Q: What does DFT (PBEsol) give for LaAu$_{2}$ (P6/mmm) (remark: without LO-TO splitting)?
A: The maximum zone-center phonon frequency (no LO-TO splitting) is 137 cm⁻¹.

Task: estimate the AM05 result for half-Heusler MgCuSb (remark: doubtful: the result may have an error that comes from the set-up or the analysis; without LO-TO splitting).
Answer: maximum zone-center phonon frequency (no LO-TO splitting) 227 cm⁻¹